DFT results

1. ZrCu$_{2}$Sn in P6$_{3}$/mmc, Ta$_{Zr}$, 1 in 8: GGA-PBEsol energy of substitution 2.25 eV
2. Ta$_{15}$PbW$_{16}$ in I4mm: HSE03 average DOS within approximately ±0.4 eV of the Fermi level 0.608 states/eV per atom